## gaseous NbI, name: niobium monoiodide
ωB97M-V//ωB97X-D3(BJ) results
remark: a ground state's spin is unsure
energy change of the anion on relaxation from the neutral geometry: -0.16 eV